Simulation summary

HSE gives O_i near the interfaces of HfO2 with a SiO2 interlayer on Si(001) (2.0 Å into the amorphous SiO2 from interface 2, the first interface of SiO2 with HfO2, bonded to 1 Hf + 1 Si at charge -2, Fermi level at the VBM of Si, against O2 molecules) (remark: one site in one model; not checked against measurements) a formation energy (charge -2) of -1.97 eV.